Calculated properties

Compound & Method & Electrons' ionisation threshold [eV] \\
\hline
0.85 µm, 1×10¹⁵ cm⁻³ doped In2AsP layer & golden-rule ionisation rates on PBE orbitals with energies matched to HSE06 & 3.47 \\
0.96 µm, 1×10¹⁵ cm⁻³ doped Al2AsSb layer & golden-rule ionisation rates on PBE orbitals with energies matched to HSE06 & 3.05 \\
1.1 µm, 1×10¹⁵ cm⁻³ doped Al3InP4 layer & golden-rule ionisation rates on PBE orbitals with energies matched to HSE06 & 3.80 \\